Crystal  Space group  Method  Remark  Formation energy [eV per atom]  measured
Nb4Au3  P6/mmm  RPA@r²SCAN  -  0.05  -
GeSb2Te4  I-4m2  r2SCAN  -  0.01  GeSb2Te4 (phase not stated): formation enthalpy -92 kJ/mol
ordered WSe0.25Te1.75  Pm  rev-vdW-DF2  -  -0.11  -
Ir5Pd  P4/mmm  MACE-MPA-0 (machine-learned potential)  -  0.03  -
Ca3CuN2O  P4/mmm  LDA  -  -1.71  -
Sr2Ir4CuSb3  P-4m2  PBEsol  -  -0.38  -
Co4NiAl3  P4mm  AM05  doubtful: it includes the strain energy of another functional's geometry  -0.26  -
CaSeF6  C2/m  PBEsol  -  -2.54  -
Ba2SnOS3  Immm  WC  -  -1.66  -
LaIrAg  Imma  LDA  doubtful: it includes the strain energy of another functional's geometry  -0.35  -
Ti5Sn  Cmmm  r2SCAN  -  -0.21  -
ZrTaGaC  P-3m1  WC  doubtful: it includes the strain energy of another functional's geometry  -0.69  -
SrMg2V2O8  R3m  r²SCAN-L  -  -2.64  -
CaCdAl4Ge2  R-3m  PET-OMat-S (machine-learned potential)  -  -0.11  -
Ti2N2S  P-3m1  PBEsol  -  -1.50  -
Y6Ga2N  Fm-3m  LDA  doubtful: it includes the strain energy of another functional's geometry  -0.72  -
Pb2AuO2I  R-3m  LAK  doubtful: it includes the strain energy of another functional's geometry  -0.97  -
Pt5Ge  Cmmm  r2SCAN  doubtful: it includes the strain energy of another functional's geometry  -0.12  -
Sr2IrPtO6  P-3m1  MACE-MPA-0 (machine-learned potential)  -  -1.62  -
VMnFeGa  F-43m  MS-B86bl  doubtful: it includes the strain energy of another functional's geometry  -0.28  -
RbAuC2  P4/mmm  RPA@r²SCAN  -  0.16  -
Rh4Zn3Sb  I4/mmm  r²SCAN+SOC  -  -0.50  -
FePt5  Cmmm  PBEsol  -  -0.14  -
Pb2ScBiO6  Fm-3m  LDA  -  -1.88  -
WMo3S2Se4Te2  P3m1  HSE06+D3(BJ)  doubtful: it includes the strain energy of another functional's geometry  -0.61  -
VAu6Ni  P4/mmm  MACE-MPA-0 (machine-learned potential)  -  0.10  -
TiRhCoCu  F-43m  RPA@PBEsol  doubtful: it includes the strain energy of another functional's geometry  -0.29  -
ScTiRu6B  P4/nmm  PBEsol  -  -0.26  -
KGaSnS4  I-4  PBEsol  -  -0.75  -
ordered Mg0.4Cd0.4Zn0.2Te  R3m  HSE06  doubtful: it includes the strain energy of another functional's geometry  -0.57  -
TiTcNiAl  F-43m  RPA@r²SCAN  -  -0.55  -
NiAg2CuIn2  P3m1  revTPSS  doubtful: it includes the strain energy of another functional's geometry  0.01  -